DFT results

r2SCAN+rVV10 on rescaled r2SCAN geometries gives migration of the He interstitial in trinickel aluminide (Pm-3m) (remark: not checked against measurements; run without spin, though r2SCAN would give the crystal moments) an Em (3D diffusion, without ZPE) of 0.70 eV and a ZPE-corrected 3D migration barrier (ZPE from r2SCAN) of 0.71 eV.

PBEsol on rescaled r2SCAN geometries predicts that migration of the P interstitial in cobalt monoaluminide (Pm-3m) (remark: not checked against measurements; run without spin, though r2SCAN would give the crystal moments; the small cell strains the interstitial, raising its energy; the small cell strains the saddle, raising its energy) has an Em (3D diffusion, without ZPE) of 0.21 eV and a ZPE-corrected 3D migration barrier (ZPE from r2SCAN) of 0.18 eV.

RPBE on rescaled r2SCAN geometries predicts that migration of the C interstitial in niobium mononitride (P-6m2) (stable configuration: substitutional C on the N sublattice plus the ejected N atom) (remark: not checked against measurements) has an Em (3D diffusion, without ZPE) of 2.81 eV and a ZPE-corrected 3D migration barrier (ZPE from r2SCAN) of 2.77 eV.

r²SCAN predicts that Br migration by the interstitial mechanism in TiAlN2 (I41/amd) (at rest Br takes a site of N and pushes that atom out) (remark: not checked against measurements; the small cell strains the interstitial, raising its energy; the small cell strains the saddle, raising its energy; a lower path may have been missed) has an Em (3D diffusion, without ZPE) of 4.65 eV and a migration energy for three-dimensional diffusion including zero-point energy of 4.65 eV.

PBEsol on rescaled r2SCAN geometries predicts that S migration by the interstitial mechanism in VSi2 (P6222) (on the way S takes a site of Si and pushes that atom out) (remark: not checked against measurements; an unconverged hop may be higher; reaching this path from the most stable site may cost more) has an Em (3D diffusion, without ZPE) of 0.73 eV and a ZPE-corrected 3D migration barrier (ZPE from r2SCAN) of 0.73 eV.